Calculated properties

Compound & Theory & Ir-F distance in the transition state (breaking bond) [Å] & Magnitude of the transition state's imaginary frequency (rigid slab) [cm-1] & Net Bader charge on the adsorbate in the transition state [e] & Zero-point correction to the forward barrier [eV] \\
\hline
the reaction IrF6* → IrF5* + F* on Ir(100) & rev-vdW-DF2 & 2.50 & 138 & -1.35 & -0.01 \\